compound & space group & method & atomic volume [Å3/atom] \\
\hline
triclinic Er$_{6}$MnAl$_{5}$O$_{18}$ & No. 2 & r²SCAN & 10.2 \\
orthorhombic Yb$_{3}$MnCo$_{4}$Ni & No. 74 & r²SCAN & 15.4 \\
Mo7Se8 & P-1 & r²SCAN & 21.1 \\
LiAl5O2N4 & Pmc21 & r²SCAN & 10.3 \\